Simulation summary

trigonal ordered W0.5Mo0.5SeTe (space group P3m1) (-1.5% equibiaxial strain in (0001), other strain components zero) was studied in PBE+D3(BJ) (remark: doubtful: the k-points may have missed a band edge, or a crossing of bands), where its CBM effective mass equals 0.43 m₀.
monoclinic BiPb2TaO6 (space group C2/m) was studied in r2SCAN, where its CBM effective mass equals 0.46 m₀.
rhombohedral CaBi2SnO6 (space group R-3) (-0.75% biaxial strain parallel to (0001)) was studied in PBE+D3(BJ), where its CBM effective mass equals 0.52 m₀.
Within SCAN, MgAl2S2Se2 (space group R-3m) (-2.4% biaxial strain in the (0001) plane) is found to have a CBM effective mass of 0.42 m₀.
Within vdW-DF-cx, InGaS2 (space group P-6m2) (-0.75% uniaxial strain along [1-100]) is found to have a CBM effective mass of 0.16 m₀.
cubic HfGeSi4N8 (space group F-43m) was studied in GLLB-SC, where its CBM effective mass equals 0.30 m₀.
Cd2SSe (space group I212121) was studied in PBEsol, where its CBM effective mass equals 0.08 m₀.
monoclinic ScAl3O6 (space group Cm) was studied in PBE (remark: doubtful), where its CBM effective mass equals 1.70 m₀.